Computed values

Formula  Symmetry  System  Method  Remark  Result
the gas-phase oxidative addition Mo(CO)5 + Si2H6 → Mo(SiH3)2(CO)5  -  -  PBE0-D3(BJ)//ωB97X-D3(BJ) (ωB97X-V for some structures)  the same calculation in ωB97M-V missed its lab check on activation energies  activation enthalpy at 298 K (from separated reactants, singlet path) -19.5 kJ/mol
the gas-phase dissociative ionization e⁻ + Ru(CO)3(PMe3) → Ru(CO)2(PMe3)⁺ + CO + 2 e⁻  -  -  PBE0-D3(BJ)//ωB97X-D3(BJ)  not checked against measurements  thermochemical threshold energy at 0 K 8.26 eV
alpha-quartz SiO2  P3221  P on Si's site next to a vacancy of O, net spin 1 μB at charge 0 and 0 μB at charge -1, in a metastable form at charge -1  hybrid DFT (HSE06)  such barriers missed their lab check, and real ones can be far lower  classical capture barrier from the configuration-coordinate curves (electron capture at charge 0) 0.01 eV; Marcus capture barrier (electron capture at charge 0) 0.01 eV
isolated neutral Cd–Au atom pair  -  lowest electronic state found, head-on collision, by centre-of-mass energy  scalar-relativistic ωB97M-V  not checked against measurements  distance of closest approach (at 1000 eV) 0.754 Å; distance of closest approach (at 3000 eV) 0.555 Å
one V atom on free-standing monolayer h-BN with a four-atom hole (one N and its three neighbours) whose 6 rim atoms each carry one H  -  -  HSE06+rVV10 on r²SCAN+rVV10 geometries  not checked against measurements  barrier to pass through the sheet from where it lands 1.03 eV
[Si(OH)₄](aq) + C₄H₆O₆(aq) = [Si(C₄H₅O₆)(OH)₃](aq) + H₂O  -  ligand, in any protonation state: L-tartrate  LC-ωPBE-D3(BJ)/SMD//B3LYP-D4 with no outer waters  not checked against measurements, and ωB97M-V/SMD's mean absolute error on binding constants is 8.1 log units  log10 of the equilibrium constant at 25 °C -1.7
periclase (magnesium oxide)  -  interstitial palladium atom, with the pure elements as reservoirs  hybrid DFT (HSE06)  a lower state may be missing; a hybrid suits this metal reservoir poorly; not checked against measurements  formation energy with Fermi level in mid gap 9.21 eV; most stable charge with Fermi level in mid gap 0.00 e; formation energy with Fermi level at valence band top (charge +3) 3.92 eV; formation energy with Fermi level at valence band top (charge +2) 4.14 eV; formation energy with Fermi level at valence band top (charge +1) 6.18 eV; formation energy with Fermi level at valence band top (charge 0) 9.21 eV
Ir interstitial in a-HfO₂  -  Fermi level at mid-gap  DFT (r2SCAN)  not checked against measurements; a learned potential made the glass  most stable charge state 1 e
Ga-doped layered hexagonal Al₀.₇₅Sc₀.₂₅N (25% of cation sites, layers held flat)  -  stress-free, one quasi-random Al24Sc12Ga12N48 cell  DFT-LDA  -  lattice constant a 3.381 Å; lattice constant c 4.302 Å
a 4-layer stack of InSe in AbbA BccB CbbC BccB stacking  -  sites lettered from the bottom, anions in capitals  HSE06 on r²SCAN+rVV10 geometries  not checked against measurements  valence band maximum relative to the vacuum above (at 0.11 of the way from Γ to K) -5.949 eV; share of the valence band maximum on layer 1 from the bottom 16 %; share of the valence band maximum on layer 2 from the bottom 36 %; share of the valence band maximum on layer 3 from the bottom 34 %; share of the valence band maximum on layer 4 from the bottom 14 %; conduction band minimum relative to the vacuum above (at Γ) -4.423 eV
12.5 cat.% Gd + 6.25 cat.% Ce co-doped tetragonal HfO₂ (P42/nmc) with compensating O vacancies on 3.12% of O sites  -  stress-free, one quasi-random Hf26Gd4Ce2O62 cell  DFT-LDA  not checked against measurements; the tetragonal cell is distorted, and is tetragonal only on average  mean optical permittivity 5.28
a free-standing (010) film of 6 cation layers cut from polar orthorhombic (Pca21) HfO2  -  polar axis c, with 1 HCl taken up on each face per 26 Å² cell  r²SCAN+rVV10  not checked against measurements  mean bond length of OH bound to 2 cations (at the surface) 2.08 Å; mean Bader charge of OH bound to 2 cations (at the surface) -0.66 e